Formula  Space group  Method  Result
FrCrP2S7  C2  r²SCAN+rVV10  largest sphere-integrated spin magnetic moment 2.71 μB
ScCrF6  Fm-3m  r²SCAN+U  largest sphere-integrated spin magnetic moment 2.40 μB
cubic Ta₆Co₁₆Si₇  Fm3̄m  DFT (r2SCAN)  largest sphere-integrated spin magnetic moment 1.11 μB; energy difference E_non-AM − EAM between the most stable non-altermagnetic and altermagnetic orders -14 meV per magnetic atom
trigonal InCrTe₂  P3̄m1  r²SCAN+rVV10  largest sphere-integrated spin magnetic moment 3.38 μB
tetragonal Y₅Co₂Bi  I4/mcm  DFT (r2SCAN)  largest sphere-integrated spin magnetic moment 1.29 μB; energy difference E_non-AM − EAM between the most stable non-altermagnetic and altermagnetic orders -25 meV per magnetic atom
MnRh5  Amm2  DFT (r2SCAN)  largest sphere-integrated spin magnetic moment 3.66 μB
Sc7Te  Cmcm  DFT (r2SCAN)  largest sphere-integrated spin magnetic moment 0.23 μB
monoclinic BaCoTeO₅  C2/c  r²SCAN+U  largest sphere-integrated spin magnetic moment 2.50 μB